Computed values

Si2H6 adsorbed on Si-terminated PtSi(011) (axes b < a < c) precovered with 6.3 Cl per nm², 1.58 nm² cell | optB88-vdW//rev-vdW-DF2 (remark: the same calculation in rev-vdW-DF2 missed its lab check on clean surfaces) | adsorption energy (negative if bound) -0.39 eV | change in adsorption energy from the clean surface (positive if weaker) 0.05 eV
S/Mo(110) at a coverage of 3.6 atoms/nm², recoil ejection of Mo from the surface, kick along the outward normal to the Mo atom, which has 10 Mo-Mo and 1 Mo-S bonds to the surface and lies 1.68 Å below the highest atom, 0.84 nm² cell at 0 K, one trajectory after a recoil of 8.081 eV | r²SCAN molecular dynamics | magnetic moment within the Mo's atomic spheres (at 135.73 fs) 4.45 μB | magnetic moment within the Mo's atomic spheres (at 173.95 fs) 4.51 μB | magnetic moment within the Mo's atomic spheres (at 216.42 fs) 4.54 μB
Al3Hf in I4/mmm, No. 139, freestanding 0.7-nm-thick (112)-oriented thin film, D022 structure, 3 atomic layers | DFT (r2SCAN) (remark: not checked against measurements) | excess energy over the bulk crystal (0 K) 0.506 eV/atom | excess energy per nominal surface area (0 K) 1.68 J/m²
α-alumina, Na atom occupying an Al lattice site, charge 0, spin 1, about C1 symmetry, nucleus: Al with 6 O at 1.83 to 2.00 Å, 1.86 Å from the atom with the most spin, mean of 2 alike | PBEsol on HSE06 geometries (remark: the isotropic part lacks core polarization) | isotropic ²⁷Al hyperfine coupling a -6.90 MHz | axial ²⁷Al hyperfine coupling b (A∥ = a + 2b) 0.37 MHz
α-cristobalite SiO2(101) slab with 4.9 single Si–OH groups per square nanometer of surface, reaction O-Ga(NMe2)2* + NH3 → O-Ga(NH2)(NMe2)* + HNMe2 (co-reactant's ligand exchange; following O-H* + Ga(NMe2)3 → O-Ga(NMe2)2* + HNMe2; the grafted Ga is bonded to one O and one OH of the surface), 1.63 nm² cell | HSE06-D3(BJ)//r²SCAN+rVV10 with a CCSD(T) cluster correction (remark: r2SCAN+rVV10 missed its lab check on barriers; a barrierless path may exist; a higher saddle may lie on the way; the saddle covers only a later part of the step) | activation barrier (from the adsorbed state) 0.21 eV | transition-state energy (relative to the separated reactants) -0.65 eV
Ti-for-Si substitution at the Σ9 (221)[1-10] symmetric tilt grain boundary in CaF2-structured CoSi2, one solute atom per 1.27 nm² | RPBE (remark: not checked against measurements) | Rice-Wang change in the work of separation per solute atom (negative if embrittling) (solute at its most stable site on either fracture surface) 0.93 eV
monoclinic HfO2(-111) fluorinated to 18.3 F atoms/nm², C atom (bonded to H, 2 C and Mg; C-C 1.39 to 1.49 Å, C-Mg 2.28 Å) of intact adsorbed MgCp2, coverage 0.76 per nm² | HSE06 ΔSCF on r²SCAN+rVV10 geometries (remark: not checked against measurements; the surface is metastable, as it has a lower form; partly dissociated, with a bond stretched by over 18%; a bond of the surface opens) | core-level C 1s binding-energy shift (relative to C bonded to H, 2 C and Mg in gaseous MgCp2) 1.12 eV
amorphous Ga2O3 (a-Ga2O3), Ga atom (bonded to 5 O; 3.00 Å from the defect) at an O vacancy holding one H (charge -1; as H on metal; the missing O was bonded to 3 Ga; nearest metals Ga at 2.0 Å, Ga at 2.0 Å, Ga at 2.6 Å, Ga at 2.7 Å and Ga at 3.0 Å) | HSE06 on r²SCAN geometries (remark: such values missed their lab check; a learned potential made the glass; metals trap two of the electrons) | quadrupole coupling C_Q of ⁷¹Ga 16.3 MHz
single Zr atom inserted into an amorphous SiCN:H network with 39 at.% H, charge +1, Fermi level at mid-gap, mean over cells' lowest sites | DD-PBE0 on r²SCAN geometries (remark: not checked against measurements; the glass is a bond-switching model) | solution energy (against a free Zr atom) -4.90 eV
2H-MoTe2:V (P63/mmc, [V] = 2.6×10²⁰ cm⁻³, 2% of Mo sites), bulk layered crystal, periodic array of neutral dopants, at the undoped r2SCAN+rVV10 lattice, no spin-orbit coupling | r²SCAN on r²SCAN+rVV10 geometries (remark: not checked against measurements; the sampled k-points may miss some valleys) | Fermi level below the valence band edge 0.075 eV | Fermi level below the conduction band edge 0.930 eV
Nb3Al in Pm-3n, free-standing 1.76 nm thick (100) film, 13 atomic layers, both faces Al/Nb-terminated | RPBE on rescaled r²SCAN geometries (remark: this method missed its lab check on elements' work functions) | work function 4.05 eV
the reaction Ir(cod)Cp(g) + 67/2 H2O2(g) → Ir(s) + 12 CO2(g) + CO(g) + 42 H2O(g), cod: 1,5-cyclooctadiene | optB88-vdW//rev-vdW-DF2 (remark: this method missed its lab check, putting depositions too far uphill) | electronic reaction energy -102.98 eV | reaction free energy with each gas at 1 bar (200 °C) -117.32 eV | reaction free energy with each gas at 1 bar (300 °C) -120.15 eV | reaction free energy with each gas at 1 bar (400 °C) -122.90 eV
zincite (zinc oxide), Ag atom occupying a Zn lattice site complexed with H at an interstitial site, charge +1, spin 1/2, about Cs symmetry, nucleus: Zn with 4 O at 1.94 to 2.01 Å, 3.03 Å from the atom with the most spin, mean of 2 alike | PBEsol on HSE06 geometries (remark: sensitive to the k-mesh; the sign means little, as η is near 1) | quadrupole coupling eQVzz/h of ⁶⁷Zn 9.39 MHz
Dy2O3 in Ia-3, interstitial K | hybrid DFT (HSE06) (remark: a lower state may be missing; the carriers may be the host's own; the host's gap may be too narrow; this method missed its lab check; 4f levels left out) | transition level above valence band (+1/0) 4.71 eV | transition level below conduction band (+1/0) 0.75 eV
SiO2 layer on the 4H-SiC(1-100) surface, C atom (bonded to 4 Si at 1.86 to 2.03 Å; 2.9 Å from the defect's centre; 1.0 Å into the 4H-SiC from the interface) at interstitial H (charge -1; 1.2 Å into the amorphous SiO2 from the interface) in a stack | PBEsol ΔSCF on HSE06 geometries (remark: atoms' shifts narrowly missed their lab check; one small model of the interface; its carriers may lie in a trap of the stack's own; atoms move off their sites; the H stays a proton, with its electrons on the stack's own atoms) | core-level C 1s binding-energy shift (relative to the mean line inside the 4H-SiC without the defect) -0.59 eV | initial-state part of the C 1s shift (relative to the mean line inside the 4H-SiC without the defect) -0.63 eV | final-state (screening) part of the C 1s shift (relative to the mean line inside the 4H-SiC without the defect) 0.04 eV
bare InP(110), etch step (*P)2(*PF)InF → the surface without it + InF(g) (InF leaving; once the site has reacted with 1 F2), 1.47 nm² cell | rev-vdW-DF2//r²SCAN+rVV10 (remark: not checked against measurements) | reaction energy (to the separated products) 1.99 eV